Computed values

[TASK] ullmannite-type IrBiTe, (001)-oriented surface, film 13.0 angstroms in thickness: electron affinity χ = 4.1 eV
[DFT-LDA] tetragonal RbCaSb (P4/nmm, tetragonal), (100)-oriented surface, film 16.0 angstroms in thickness: electron affinity χ = 2.0 eV
[HSE06 hybrid DFT] RbAgF2 (R-3m), (10-10) surface, 11.8 Å film: electron affinity χ = 2.7 eV
[HSE06 hybrid DFT] Cu2GeS3 (Imm2), (010) surface, 16.5 Å film: electron affinity χ = 4.6 eV
[r²SCAN+SOC] rhombohedral LaYBi2 (R-3m, rhombohedral), (11-20)-oriented surface, film 4.5 angstroms in thickness: electron affinity χ = 3.3 eV
[HSE06 hybrid DFT] hexagonal YPdAs (P6_3mc, hexagonal), (11-20)-oriented surface, film 8.6 angstroms in thickness (remark: doubtful: this k-mesh is coarse for a metal): electron affinity χ = 3.4 eV
[HSE12] LuH2O2Cl (P21/m), (010) surface, 6.9 Å film: electron affinity χ = 2.1 eV
[DFT-LDA] monoclinic Cs2CdAsH (P2_1/m, monoclinic), (010)-oriented surface, film 6.7 angstroms in thickness: electron affinity χ = 1.9 eV
[DFT (PBEsol)] cubic Rb3CoH6 (Fm-3m, cubic), (110)-oriented surface, film 8.9 angstroms in thickness: electron affinity χ = 1.8 eV
[DFT (PBEsol)] hexagonal CdZn2S2Se (P6_3mc, hexagonal), (10-10)-oriented surface, film 6.8 angstroms in thickness: electron affinity χ = 4.0 eV
[r2SCAN meta-GGA] Li2ZrO3 (Cmmm), (100) surface, 6.3 Å film: electron affinity χ = 2.4 eV
[HSE06 hybrid DFT] SnTiO3, neutral tin antisite on the titanium site in a sheet, 30 atoms per supercell: electron affinity χ = 2.8 eV
[DFT (PBEsol)] orthorhombic Ga2BAs2Sb (Imm2, orthorhombic), (100)-oriented surface, film 7.8 angstroms in thickness: electron affinity χ = 4.5 eV
[DFT (PBEsol)] orthorhombic ordered Hg0.5Zn0.5Te (Pna2_1, orthorhombic), (100)-oriented surface, film 3.8 angstroms in thickness: electron affinity χ = 3.7 eV
[r²SCAN+rVV10] HgZn3S4 (P3m1), (11-20) surface, 3.9 Å film: electron affinity χ = 3.6 eV
[HSE12s] monoclinic Ga2SSe2 (Cm, monoclinic), (010)-oriented surface, film 5.6 angstroms in thickness: electron affinity χ = 4.0 eV